Calculated properties

monoclinic RhSr3 (C2/m) by vdW-DF-cx => enthalpy of formation -0.12 eV atom⁻¹